Computed values

Gd3BiO3 [C2/m], neutral O vacancy, O-rich / r2SCAN meta-GGA / defect formation energy: 6.53 eV